First-principles data

Q: What does r2SCAN+rVV10 give for a neutral missing Se atom (site 4 of 4) in pseudo-hollandite TlCr5Se8 (supercell size: 28 atoms)?
A: The M_tot per cell is 32 μB and the largest local spin magnetic moment μ_spin is 3.515 μB.

Task: estimate the r²SCAN result for a neutral N vacancy (next to 3 Ge and 1 Hf) in HfGe5N8 (space group R-3m) (28-atom cell, from the pure elements) (remark: doubtful).
Answer: formation energy E_f 1.73 eV

Q: What does HSE give for the (100) facet of CrRu2 (space group C2/m) (thickness t = 13.9 Å) (remark: doubtful: it includes the strain energy of another functional's geometry)?
A: The surface energy σ is 2.92 J m-2.

Task: estimate the HSE12 result for the (010) facet of Mg3Zn3S5Se (space group Cm) (thickness t = 17.7 Å).
Answer: calculated bandgap 4.02 eV